r2SCAN+rVV10 run on Ru2GaAs [P21] finished: density = 10.09 g/cm³, energy above competing phases = 56 meV/atom, cohesive energy = 5.16 eV/atom
r²SCAN run on TlTaO4 [P2/c] finished: density = 9.69 g/cm³, energy above competing phases = -27 meV/atom, cohesive energy = 5.72 eV/atom
r²SCAN run on Cd3ZnO4 [Pmn21] finished: density = 6.45 g/cm³, energy above competing phases = 62 meV/atom, cohesive energy = 3.30 eV/atom
r²SCAN run on Sc6Se5S [C2/m] finished: density = 4.80 g/cm³, energy above competing phases = 14 meV/atom, cohesive energy = 5.20 eV/atom, states at Fermi level = 0.12 per eV per atom
r²SCAN run on Ir15In3Sn4B8 [P-62m] finished: density = 14.31 g/cm³, energy above competing phases = 24 meV/atom, cohesive energy = 6.13 eV/atom, states at Fermi level = 0.30 per eV per atom
r2SCAN+rVV10 run on ZrS2 [C2/m] finished: density = 3.54 g/cm³, energy above competing phases = 29 meV/atom, cohesive energy = 5.81 eV/atom [observed: ZrS2 (P-3m1): density 3.82 g/cm³ (pycnometry), cohesive energy 5.98 eV per atom (heats of formation)]
r2SCAN+rVV10 run on CuSO4 [Pnma] finished: density = 3.97 g/cm³, energy above competing phases = -73 meV/atom, cohesive energy = 4.37 eV/atom [observed: density 3.89 g/cm³ (chalcocyanite, calculated from the cell, X-ray cell), cohesive energy 2385.2 kJ/mol (298.15 K, atomisation enthalpy at 298 K)]
r2SCAN+rVV10 run on LiIn3Al2As4Te2 [P-4m2] finished: density = 4.83 g/cm³, cohesive energy = 3.40 eV/atom
r²SCAN run on InHf4N3 [P63/mmc] finished: density = 12.79 g/cm³, energy above competing phases = 6 meV/atom, cohesive energy = 6.80 eV/atom, states at Fermi level = 0.22 per eV per atom
r²SCAN run on SiB3O6 [Pa-3] finished: density = 1.72 g/cm³, energy above competing phases = 81 meV/atom, cohesive energy = 6.56 eV/atom
r2SCAN+rVV10 run on Cd2AlSbCl4 [I41/a] finished: density = 3.61 g/cm³, cohesive energy = 2.99 eV/atom
r2SCAN+rVV10 run on Sr5Al2Sb6 [Pbam] finished: density = 4.80 g/cm³, energy above competing phases = -9 meV/atom, cohesive energy = 3.61 eV/atom [observed: Sr5Al2Sb6 (orthorhombic, Pnma): density 4.83 g/cm³ (X-ray density)]
r2SCAN+rVV10 run on Hg3GaAsTeF4 [P3m1] finished: density = 7.48 g/cm³, cohesive energy = 2.90 eV/atom
r²SCAN run on TaNbV16N18 [P-6m2] finished: density = 7.05 g/cm³, energy above competing phases = 24 meV/atom, cohesive energy = 6.19 eV/atom, states at Fermi level = 0.10 per eV per atom
r2SCAN+rVV10 run on CaAu(BF4)F6 [P3] finished: density = 3.69 g/cm³, energy above competing phases = 40 meV/atom, cohesive energy = 4.04 eV/atom
r²SCAN run on Ra5BiSc2O7 [P4/mmm] finished: density = 7.85 g/cm³, energy above competing phases = -15 meV/atom, cohesive energy = 5.34 eV/atom, states at Fermi level = 0.06 per eV per atom
r2SCAN+rVV10 run on CsAgSn [P4/nmm] finished: density = 5.66 g/cm³, energy above competing phases = 203 meV/atom, cohesive energy = 2.56 eV/atom, states at Fermi level = 0.80 per eV per atom
r2SCAN+rVV10 run on K2BiTeS [P-1] finished: density = 4.04 g/cm³, energy above competing phases = 87 meV/atom, cohesive energy = 2.89 eV/atom
r²SCAN run on Ge5O(AsO4)6 [R-3] finished: density = 3.97 g/cm³, energy above competing phases = 18 meV/atom, cohesive energy = 4.41 eV/atom
r²SCAN run on Li2GaAlGe2 [P-4m2] finished: density = 4.01 g/cm³, energy above competing phases = 2 meV/atom, cohesive energy = 3.23 eV/atom
r²SCAN run on Pt3Ga5 [I4/m] finished: density = 11.63 g/cm³, energy above competing phases = 48 meV/atom, cohesive energy = 4.51 eV/atom, states at Fermi level = 0.34 per eV per atom
r2SCAN+D4 run on BSe [Cmc21] finished: density = 4.47 g/cm³, energy above competing phases = -51 meV/atom
r²SCAN run on K3Hf6N8 [P-31m] finished: density = 8.58 g/cm³, energy above competing phases = 120 meV/atom, cohesive energy = 6.12 eV/atom, states at Fermi level = 0.21 per eV per atom
r²SCAN run on HfSbN [R-3m] finished: density = 8.19 g/cm³, energy above competing phases = 176 meV/atom, cohesive energy = 5.67 eV/atom, states at Fermi level = 0.17 per eV per atom
r2SCAN+rVV10 run on CsYAc2Sb2Te2 [R-3m] finished: density = 6.20 g/cm³, energy above competing phases = 30 meV/atom, cohesive energy = 4.51 eV/atom
r²SCAN run on CsSc3Th2Se6 [P-3m1] finished: density = 6.68 g/cm³, energy above competing phases = 34 meV/atom, cohesive energy = 5.09 eV/atom, states at Fermi level = 0.47 per eV per atom
r²SCAN run on Ca2ZrO3 [P63/mmc] finished: density = 4.71 g/cm³, energy above competing phases = 80 meV/atom, cohesive energy = 6.10 eV/atom
r²SCAN run on MgAl2SiO6 [Cmcm] finished: density = 3.60 g/cm³, energy above competing phases = 8 meV/atom, cohesive energy = 6.24 eV/atom
r²SCAN run on thenardite-type Cd2SiO4 finished: density = 6.01 g/cm³, energy above competing phases = -13 meV/atom, cohesive energy = 4.67 eV/atom
r²SCAN run on Tl2Si2Se5 [Cmcm] finished: density = 5.13 g/cm³, energy above competing phases = 13 meV/atom, cohesive energy = 3.46 eV/atom
r²SCAN run on Ca2Ge3O8 [C2/m] finished: density = 4.68 g/cm³, cohesive energy = 5.33 eV/atom
r2SCAN+rVV10 run on (AsH3)(H2S)3(As4S4)4 [P1] finished: density = 3.10 g/cm³, energy above competing phases = 27 meV/atom, cohesive energy = 3.05 eV/atom